We ran DFT-PBEsol on Ga replacing Sb (Ga(Sb)) in TiSb2 in No. 140 (1 in 16) and found that its substitution energy is 0.5 eV.
We ran SevenNet-0+D3(BJ) (machine-learned potential) on As replacing P (As(P)) (site 3 of 5) in GaAl4P5 in No. 8 (1 in 15) and found that its substitution energy is 0.3 eV.
We ran DFT-PBEsol on Li substituting for Mg in a sheet of MgH2O2 (1 in 7) and found that its substitution energy is 4.3 eV.
We ran AM05 on As substituting for Ge (site 2 of 2) in Si4CGe3 in Amm2 (1 in 12) (remark: doubtful: it includes the strain energy of another functional's geometry) and found that its substitution energy is -0.3 eV.
When Bi replacing Te (Bi(Te)) (site 2 of 2) in SnSTe in No. 156 (1 in 8) is calculated with PET-OMat-S (machine-learned potential) (remark: doubtful: it includes the strain energy of another functional's geometry), the substitution energy is -0.4 eV.
We ran DFT-r2SCAN on Hf substituting for Sc (site 2 of 2) in YSc2Al2N5 in R3m (1 in 8) (remark: doubtful) and found that its substitution energy is -0.5 eV.
When S replacing C (S(C)) in 211 MAX phase Zr2AlC (1 in 8) is calculated with DFT-PBEsol, the substitution energy is -1.0 eV.
When P replacing C (P(C)) in TiMo3CN3 in No. 156 (1 in 4) is calculated with DFT-PBEsol, the substitution energy is 1.0 eV.